Within RPBE, Mo substituting for Al at the (112)[1-10] symmetric tilt grain boundary in θ-CuAl2 (1.21 solute atoms per nm²) (remark: not checked against measurements; may include another fault beside the boundary; a lower structure may exist) is found to have a segregation energy from the same sort of site in bulk CuAl2 (negative if bound) (most stable site) of -0.70 eV.